## amorphous phase of InGaZnO4 (270 K/ps quench), Zn atom (bonded to 5 O; 3.03 Å from the defect) at interstitial H (charge +1; as a hydroxyl; nearest metals Ga at 2.3 Å, Ga at 2.7 Å, Zn at 2.7 Å, In at 2.8 Å and Zn at 3.0 Å)
HSE06 on r²SCAN geometries results
remark: such values missed their lab check; a learned potential made the glass
electric quadrupole interaction constant C_Q(⁶⁷Zn): 21.7 MHz